DFT results

Q: What does DFT-PBEsol give for Ta2PtTi3 (R-3m)?
A: The bulk modulus is 185 GPa.

Task: estimate the DFT-PBEsol result for Ba2P (I4_1/amd).
Answer: bulk modulus 18 GPa

Task: estimate the DFT-PBEsol result for MoPdSe4 (P2_1/c).
Answer: bulk modulus 117 GPa

Task: estimate the MACE-MPA-0 (machine-learned potential) result for HfRhCuAl (F-43m).
Answer: bulk modulus 154 GPa

Q: What does SevenNet-l3i5+D3(BJ) (machine-learned potential) give for Al7P5As2 (R3m)?
A: The bulk modulus is 90 GPa.

Task: estimate the PET-OMat-S (machine-learned potential) result for LaYSbSe (P2/m).
Answer: bulk modulus 62 GPa

Task: estimate the DFT (r2SCAN) result for Cd2MgZn3Te6 (P1).
Answer: bulk modulus 44 GPa

Task: estimate the hybrid DFT (HSE06) result for MgAu2SiSe4 (Pmn2_1).
Answer: bulk modulus 13 GPa

Q: What does DFT-PBEsol give for Cd4SSe2Te (P3m1)?
A: The bulk modulus is 50 GPa.

Q: What does DFT-PBEsol give for RhCu2Al4 (I4/mmm)?
A: The bulk modulus is 137 GPa.

Task: estimate the HISS result for MgRuSn (Pmmm).
Answer: bulk modulus 109 GPa

Q: What does DFT-PBEsol give for NiCuIn4 (P4/mmm)?
A: The bulk modulus is 84 GPa.